Simulation summary

## Au2Bi (space group P63/mmc), at a pressure of 1 GPa
PBEsol results
change in volume: -0.897 %